Simulation summary

Crystal  Space group  System  Method  Remark  Result
amorphous In-Ga-Zn-O (In:Ga:Zn = 1:1:2)  -  H atom (neighbours Zn at 1.70 Å (which has 4 O), Ga at 1.96 Å (4 O); nearest O at 2.15 and 2.32 Å) at interstitial H (charge 0; as H on metal; nearest metals Zn at 1.7 Å, Ga at 2.0 Å, Zn at 2.3 Å, Ga at 2.5 Å and Ga at 3.4 Å)  HSE06 on r²SCAN geometries  a learned potential made the glass; the structure isn't a minimum in HSE06; this form is never the stable one in HSE06  l = 0 component of the spin population in the atom's PAW augmentation sphere 0.219 electrons
gaseous Mo(acac)  -  name: (acetylacetonato)molybdenum  ωB97M-V without VV10//ωB97X-D3(BJ)  a ground state's spin is unsure  dipole moment 3.16 D
amorphous Ta2O5  -  reaction Ta-O + H2O → Ta-OH + H-O of one molecule with one Ta-O bond, at one 1.92 Å bond picked for a low product, with the attacked Ta bonded to 6 O, and the leaving O to 2 Ta at an angle of 143° to the bond  rev-vdW-DF2 on r²SCAN+rVV10 geometries  the same calculation in r2SCAN+rVV10 missed its lab check on reaction energies; a learned potential made the glass; other bonds change too; the search is unsure in glasses with a metal; the attacked bond doesn't fully break  E(product) − E(empty glass) − E(free molecule) -1.11 eV
bare α-Al2O3(0001)  -  C atom (bonded to 3 H and N; one of 6 alike) of intact adsorbed SiH(NMe2)3, coverage 0.73 per nm²  r²SCAN on r²SCAN+rVV10 geometries  -  net Bader charge of the carbon atom in the ground state 0.37 e; Bader charge on core-ionised C, counting the hole's positive charge -0.76 e; core-hole-induced increase in the adsorbate's Bader electron count (overestimates CT) 0.11; difference between the highest and lowest initial-state C 1s shifts of like atoms 0.49 eV
wurtzite AlN  P63mc  vacancy of N next to interstitial H, charge +1, spin 1/2, about C1 symmetry, nucleus: Al with 1 H at 1.79 Å and 3 N at 1.84 to 1.85 Å, 3.43 Å from the atom with the most spin  PBEsol on HSE06 geometries  this charge is never the stable one  ²⁷Al quadrupolar coupling constant 18.4 MHz; integrated spin magnetization in the atom's Voronoi volume 0.019 electrons
otherwise hydrogen-covered Si₀.₅Ge₀.₅(001)-(2×1) surface, epitaxially strained to the Si lattice parameter (−2.0%)  -  reaction Si2H6(g) → SiH3* + SiH3* (dissociative adsorption) at the two atoms of one dimer (bare Si and bare Si), 2.36 nm² surface cell  r²SCAN+rVV10  not checked against measurements; one random arrangement of the alloy  pre-reaction adsorption energy, negative when bound -0.45 eV; energy of reaction, from isolated reactants to product -2.64 eV
organosilicate glass (SiCOH) with one methyl group to each Si (modelled as Si22C22O33H66)  -  one H2O molecule, at one cell's bottleneck, centred 1.71 Å from the nearest atom of the undisturbed glass, closest contact H to O 1.87 Å, at the transition state  r²SCAN+rVV10  the glass is a bond-switching model; a lower path may be missing  net charge of the molecule from Bader analysis -0.03 e; longest molecular bond length 0.971 Å; maximum atomic displacement of the glass 1.02 Å; E_strain (glass) 0.26 eV
the gas-phase reaction BiMe2(nPr) → BiMe2 + nPr  -  -  a collision-limit estimate on r²SCAN-D4//PBE0-D3(BJ)  not checked against measurements  common logarithm of an upper bound on the high-pressure-limit rate constant in s⁻¹ at 200 °C -0.6; common logarithm of an upper bound on the high-pressure-limit rate constant in s⁻¹ at 300 °C 2.9; common logarithm of an upper bound on the high-pressure-limit rate constant in s⁻¹ at 400 °C 5.4
alpha-quartz SiO₂  -  N at the O position next to Cu at an interstitial site, q = -1, S = 1/2, approximately C1 symmetry  hybrid DFT (HSE06)  this charge is never the stable one  integrated spin density summed over all Cu sites 0.30 electrons; integrated spin density summed over all N sites 0.03 electrons; integrated spin density summed over all O sites 0.41 electrons; integrated spin density summed over all Si sites 0.26 electrons
Fe_Mo + H adatom pair in a suspended 2H-MoS₂ monolayer  -  -  hybrid DFT (HSE06)  such sites, shapes and spins missed their lab check  Bader charge of the Fe atom in charge state -1 0.92 e; shortest H–S bond length, charge state -1 1.35 Å; out-of-plane height of H above the monolayer's outer atomic plane in the -1 charge state 1.09 Å; Bader charge of the H atom in charge state -1 -0.01 e; total spin magnetisation (q = -2) 3 μ_B; shortest Fe–S bond length, charge state -2 2.24 Å
amorphous Si3N4 with 4.3 NH2 and 4.3 NH per nm²  -  bis(cyclopentadienyl)dimethylhafnium adsorbed, 1.16 nm² cell  r²SCAN+rVV10  one patch of a glass that a learned potential made; the slab has a lower form  d(C_ads–H_surf), shortest 2.35 Å; Q_Bader(adsorbate) 0.00 e
amorphous In-Ga-Zn-O (In:Ga:Zn = 2:2:1)  -  In atom (bonded to 6 O at 2.08 to 2.32 Å), pristine, quenched model 4  LAK on r²SCAN geometries  such values missed their lab check, which had only other elements; a learned potential made the glass  ¹¹⁵In quadrupolar coupling constant C_Q -186 MHz
surface reaction cyclo[CH(SiH₃)CHCHCHCH]* → cyclo[CH(SiH₂)CHCHCHCH]* + H* over the Si-terminated (110) plane of Mo₃Si  -  -  r²SCAN+rVV10//rev-vdW-DF2  the same calculation in rev-vdW-DF2 missed its lab check; the top lies below the separated reactants or products  transition-state energy relative to the adsorbed reactant 0.14 eV; energy of the activated complex relative to the reactant in the gas phase -2.02 eV
amorphous In-Ga-Zn-O (In:Ga:Zn = 1:2:1)  -  nearest metal to an H on metal at an O vacancy holding one H (charge -1; with two electrons trapped on metals)  HSE06 ΔSCF on r²SCAN geometries  not checked against measurements; a learned potential made the glass; some sites may ionize in a larger cell; some sites aren't minima in HSE06; some sites include a lasting rearrangement of the glass; most sites are probably less stable than at charge +1  1σ of the Ga 2p CLS (N = 8 sites with Ga as that atom) 0.17 eV
the reaction Ru(dmpd)2* + H* → Ru(dmpd)* + Hdmpd* on Ru(0001) precovered with 10.1 H per nm²  -  1.59 nm² cell, Hdmpd: 2,4-dimethyl-1,3-pentadiene, dmpd: 2,4-dimethylpentadienyl  rev-vdW-DF2  this method missed its lab check on clean surfaces' barriers; the search may have missed a lower arrangement of the layer; the path may rise further; the barrier may be too low, as DFT didn't follow the whole path; a lower path may have been missed; only an estimate, as no saddle converged  transition-state energy relative to the separately adsorbed reactants 1.41 eV
gaseous HiPr-fmd  -  name: N,N'-diisopropylformamidine  ωB97M-V//ωB97X-D3(BJ)  -  vertical ionization potential 8.18 eV; adiabatic ionization potential 7.87 eV